transition-state theory on optB88-vdW//r2SCAN+rVV10 gives the reaction MoCl5 → MoCl4* + Cl* at a full inhibitor layer of FC6H4NH2 (bound by FC6H4NH2 → C6H5NF* + ½ H2; 2.7 per nm²), less one molecule per cell, on clean W(110) (supercell area 1.48 nm², p_gas = 10 Pa) (remark: not checked against measurements; the inhibitors move aside, over an unknown barrier; with estimated vibrations) a log10 of the net turnover frequency in s⁻¹ at 250 °C, neglecting competing reactions of 4.1, a log10 of the net turnover frequency in s⁻¹ at 400 °C, neglecting competing reactions of 4.1 and a log10 of the net turnover frequency in s⁻¹ at 550 °C, neglecting competing reactions of 4.0.

r2SCAN+rVV10 predicts that the reaction MoO2Br* + H2 → MoHO2* + HBr on TiN(111), with a full layer of O in the places of the next N, and H on one O in three, carrying the product of O-H* + MoO2Br2 → O-MoO2Br* + HBr (0.93 nm² cell) (remark: a structure isn't fully relaxed) has an interatomic distance across the newly formed Mo–H bond in the relaxed product of 1.71 Å.

r2SCAN+rVV10 gives the reaction O-H* + Hf(MeCp)2Me(OMe) → O-Hf(MeCp)2(OMe)* + CH4 (Hf(MeCp)2Me(OMe) = methoxo(methyl)bis(methylcyclopentadienyl)hafnium) on non-crystalline InGaZnO₄ with 6.9 surface OH groups per square nanometer (1.16 nm² of surface per supercell) (remark: not checked against measurements; one patch of a glass that a learned potential made; the slab has a lower form) an adsorbed-product state energy with respect to the isolated reactants of -2.59 eV, an overall reaction energy, separated reactants to separated products of -2.48 eV and a ΔE_des (gaseous product) of 0.11 eV.

r2SCAN+rVV10 gives the reaction [C4H11O3Si]H* + HfCl4 → [C4H11O3Si]HfCl3* + HCl at a full inhibitor layer of butyltrihydroxysilane (bound by Si(nBu)(OH)3 → SiC4H11O3* + ½ H2; 5.1 per nm²) on clean Ru(0001) (1.57 nm² of surface per supercell) a partial charge of the reacting O atom at the transition state from Bader analysis of -1.49 e, a partial charge of the reacting H atom at the transition state from Bader analysis of 0.40 e, a partial charge of the reacting Hf atom at the transition state from Bader analysis of 2.49 e and a partial charge of the reacting Cl atom at the transition state from Bader analysis of -0.40 e.

r2SCAN+rVV10 gives bis(diethylamino)silane adsorbed on a full inhibitor layer of aniline (bound by aniline → C6H6N* + ½ H2; 5.4 per nm²) on clean Cu(111) (1.48 nm² of surface per supercell) a shortest H···H distance between the molecule and an inhibitor of 2.18 Å, a Δz of the precursor's Si from the undisturbed layer's top heavy atom, positive above it of 3.9 Å and a Bader charge of the adsorbate of 0.00 e.

optB88-vdW//r2SCAN+rVV10 predicts that the reaction Hf(NMe2)4 → HfC8H24N4(H)* (in which the surface's O-H bond parts, with what it took from the surface in brackets; Hf(NMe2)4 = tetrakis(dimethylamido)hafnium) at a full inhibitor layer of imidazole (bound by imidazole + OH* → C3H3N2* + H2O; 3.3 per nm²) on non-crystalline HfO₂ with 6.7 surface OH groups per square nanometer (1.19 nm² of surface per supercell) (remark: not checked against measurements; from a constrained structure, not a true saddle; one patch of a glass that a learned potential made; the true top may be higher) has a transition-state energy referenced to the reactants at infinite separation of -1.39 eV.

r2SCAN+rVV10 predicts that the reaction Co(CO)3(NO) → Co(CO)2(NO)* + CO on non-crystalline SiO₂ with 4.1 surface OH groups per square nanometer (1.45 nm² of surface per supercell) (remark: one patch of a glass that a learned potential made; the slab has a lower form) has an interatomic distance across the newly formed Co–O bond in the relaxed product of 2.15 Å.

transition-state theory on HSE06-D3(BJ)//r2SCAN+rVV10 gives the reaction Ru(tmm)(CO)3 → Ru(tmm)(CO)2* + CO (Ru(tmm)(CO)3 = tricarbonyl(trimethylenemethane)ruthenium) at a full inhibitor layer of aniline (bound by aniline + OH* → C6H6N* + H2O; 3.6 per nm²) on w-CoO(0001) with a bridging OH density of 5.7 × 10¹⁴ cm⁻² (Co native oxide model) (supercell area 1.40 nm², p_gas = 10 Pa) (remark: not checked against measurements; from a constrained structure, not a true saddle; with estimated vibrations) a log10 of the net turnover frequency in s⁻¹ at 150 °C, neglecting competing reactions of -24.1, a log10 of the net turnover frequency in s⁻¹ at 250 °C, neglecting competing reactions of -19.6 and a log10 of the net turnover frequency in s⁻¹ at 350 °C, neglecting competing reactions of -16.6.

ωB97M-V//r2SCAN+rVV10 gives the reaction Ge-H* + PH2(tBu) → Ge-PH2* + isobutane (PH2(tBu) = (tert-butyl)phosphine) on Si0.5Ge0.5(100)-(2×1), with one H on each dimer atom (1.22 nm² cell) (remark: r2SCAN+rVV10 missed its lab check on barriers; a lower path may exist; a structure isn't fully relaxed; its electronic state is in doubt; one random arrangement of the alloy) an E_TS − E_IS, with the adsorbed state as initial state (IS) of 3.46 eV and a transition-state energy referenced to the reactants at infinite separation of 3.00 eV.

transition-state theory on r2SCAN+rVV10 gives the reaction Ru(EtCp)2 → C14H17Ru* + H* (by C-H scission, on the surface's metal atoms; Ru(EtCp)2 = bis(ethylcyclopentadienyl)ruthenium) at a full inhibitor layer of (dimethylamino)trimethylsilane (bound by SiMe3(NMe2) + H* → SiC3H9* + C2H7N; 2.5 per nm²), less one molecule per cell, on disordered RuO₂/Ru(0001) with 3.8 OH nm⁻², a stand-in for ruthenium's native oxide (supercell area 1.57 nm², p_gas = 10 Pa) (remark: not checked against measurements; from a constrained structure, not a true saddle; one patch of a glass that a learned potential made; other bonds change too; the product can fall back, so it assumes a further step that takes 1 s; with estimated vibrations) a log10 of the net turnover frequency in s⁻¹ at 150 °C, neglecting competing reactions of -9.8, a log10 of the net turnover frequency in s⁻¹ at 250 °C, neglecting competing reactions of -10.7 and a log10 of the net turnover frequency in s⁻¹ at 350 °C, neglecting competing reactions of -11.3.

rev-vdW-DF2//r2SCAN+rVV10 predicts that the reaction Ru(tmm)(CO)3 → Ru(tmm)(CO)2* + CO (Ru(tmm)(CO)3 = tricarbonyl(trimethylenemethane)ruthenium) at a full inhibitor layer of 1,2-ethanedithiol (bound by ethanedithiol + NH2* → C2H5S2* + NH3; 3.4 per nm²), less one molecule per cell, on a-Si₃N₄ surface bearing 4.3 NH₂ groups and 4.3 NH groups per nm² (1.16 nm² of surface per supercell) (remark: not checked against measurements; an unconfirmed saddle; its edge-sharing tetrahedra may be unusually reactive; one patch of a glass that a learned potential made; the reference layer relaxed to a lower form; the slab has a lower form) has a transition-state energy referenced to the reactants at infinite separation of 1.45 eV and a ΔE_TS, inhibited minus uninhibited surface, each at its best site of 0.46 eV.

r2SCAN+rVV10 predicts that the reaction RuEt(CO)2* + H2 → RuH(CO)2* + C2H6 on amorphous Al2O3 with 7.2 OH per nm², carrying the product of O-H* + RuCpEt(CO)2 → O-RuEt(CO)2* + CpH (1.11 nm² of surface per supercell) (remark: not checked against measurements; a higher saddle may lie on the way; one patch of a glass that a learned potential made; the precursor's own reaction is doubtful; the slab has a lower form) has an E_TS − E_IS, with the adsorbed state as initial state (IS) of 0.55 eV and a transition-state energy referenced to the reactants at infinite separation of 0.49 eV.

r2SCAN+rVV10 gives the reaction Si-H* + MoF6 → Si-F* + MoHF5 on SiC (4H polytype, (0001) surface, one H bound to each top Si) (0.98 nm² of surface per supercell) (remark: not checked against measurements; on the hexagonally stacked one of this polytype's two terraces) an adsorbed-product state energy with respect to the isolated reactants of -0.45 eV, an overall reaction energy, separated reactants to separated products of -0.08 eV and a ΔE_des (gaseous product) of 0.37 eV.

r2SCAN+rVV10 predicts that the reaction Ru(tmm)(CO)3 → RuC6H6O2* + CO* (Ru(tmm)(CO)3 = tricarbonyl(trimethylenemethane)ruthenium) on (110) face of molybdenum with a half monolayer of atomic oxygen adsorbed in threefold hollow positions (2×1 periodicity) (1.12 nm² of surface per supercell) (remark: this method missed its lab check on barriers) has a transition-state energy referenced to the reactants at infinite separation of -0.46 eV.